Mg₃Y₃PtCu₂ (space group P6̄2m), at 2 GPa / PBEsol / average DOS within approximately ±0.2 eV of the Fermi level: 0.987 states/eV per atom
Zr4CuAl (space group P4/mmm) / PBEsol / average DOS within approximately ±0.2 eV of the Fermi level: 0.752 states/eV per atom
Au₅In₂Sn₂ (space group P3̄m1), at 0.5 GPa / PBEsol (remark: doubtful) / average DOS within approximately ±0.2 eV of the Fermi level: 0.333 states/eV per atom
CaRu₂BPb₂ (space group P4/mmm), on the lattice of CaRu2BGe2 / BLYP / average DOS within approximately ±0.2 eV of the Fermi level: 0.395 states/eV per atom
SnNi₄S₄ (space group I4̄2m) / HSE06 / average DOS within approximately ±0.2 eV of the Fermi level: 0.323 states/eV per atom
CrCo₅ (space group P4/mmm) / r²SCAN / average DOS within approximately ±0.2 eV of the Fermi level: 0.836 states/eV per atom / spin polarization near the Fermi level: -36.17 % / largest atomic spin magnetic moment: 1.967 μB
Ca2Ni4AgSb3 (space group P-4m2) / LDA / average DOS within approximately ±0.2 eV of the Fermi level: 0.548 states/eV per atom
LaOs₂ (space group Fd3̄m), on the lattice of UOs2 / r²SCAN / average DOS within approximately ±0.2 eV of the Fermi level: 1.081 states/eV per atom
C15 YCo₂ / vdW-DF2 / average DOS within approximately ±0.2 eV of the Fermi level: 1.166 states/eV per atom / spin polarization near the Fermi level: -68.02 % / largest atomic spin magnetic moment: 1.115 μB
Ge2Si2C (space group Imm2), at 8 GPa / OFR2 / average DOS within approximately ±0.2 eV of the Fermi level: 0.086 states/eV per atom
YSc₂Pd₃ (space group P4/mmm), -1.6% biaxial strain in the (001) plane / vdW-DF-C09 / average DOS within approximately ±0.2 eV of the Fermi level: 0.676 states/eV per atom
ordered Fe₃Si₀.₅Ge₀.₅ (space group P4/mmm), no spin / r²SCAN / average DOS within approximately ±0.2 eV of the Fermi level: 1.592 states/eV per atom
TiRhPtCu (space group Pmmm), at 6 GPa / HSE12s / average DOS within approximately ±0.2 eV of the Fermi level: 0.148 states/eV per atom
A15 Cr₃Ge, -1.5% biaxial strain in the (111) plane / MS-B86bl (remark: doubtful: the average over energy may be far from the value at the Fermi level itself, and can even change the other way) / average DOS within approximately ±0.2 eV of the Fermi level: 0.709 states/eV per atom
1T-TaTe₂ (space group P3̄m1) / OFR2 / average DOS within approximately ±0.2 eV of the Fermi level: 0.612 states/eV per atom / Fermi-surface average of v_F: 4.871 10⁵ m/s
Hf₄N₃ (space group C2/m), -2% biaxial strain in the (001) plane / HSE06 / average DOS within approximately ±0.2 eV of the Fermi level: 0.292 states/eV per atom / ΔE vs. the undeformed cell: 14.85 meV per atom / mean in-plane stress σ_∥ (positive = tensile): -9.338 GPa
Ag4Sn2BiSb (space group F222) / PBEsol / average DOS within approximately ±0.2 eV of the Fermi level: 0.458 states/eV per atom
TaZnAl₂ (space group P4/mmm) / HSE06 / average DOS within approximately ±0.2 eV of the Fermi level: 0.356 states/eV per atom / Fermi-surface average of v_F: 7.154 10⁵ m/s
Ca₂MgAg₄Al₃ (space group P4̄m2), on the lattice of Ca2MgAg4Ga3 / HSE06 / average DOS within approximately ±0.2 eV of the Fermi level: 0.379 states/eV per atom
Ti₂Zr₂CN₃ (space group R3̄m), on the lattice of Hf2Zr2CN3 / vdW-DF-cx / average DOS within approximately ±0.2 eV of the Fermi level: 0.383 states/eV per atom
Zr₃W₂ (space group I4/mmm) / r²SCAN / average DOS within approximately ±0.2 eV of the Fermi level: 1.379 states/eV per atom / polycrystalline shear modulus in the Voigt-Reuss-Hill approximation: 35.49 GPa / aggregate Young's modulus Y (VRH): 97.16 GPa / elastic modulus C11: 189.7 GPa / elastic modulus C12: 107.8 GPa / elastic modulus C13: 94.38 GPa
Sr2CuPd3P4 (space group P-4m2), -3% biaxial strain in the (001) plane / revTPSS (remark: doubtful) / average DOS within approximately ±0.2 eV of the Fermi level: 0.317 states/eV per atom
HfAl₈ (space group I4/mmm) / optB88-vdW / average DOS within approximately ±0.2 eV of the Fermi level: 0.454 states/eV per atom
Hf3ZrCN2 (space group R3m), +3% uniaxial strain along [11-20] / r²SCAN / average DOS within approximately ±0.2 eV of the Fermi level: 0.365 states/eV per atom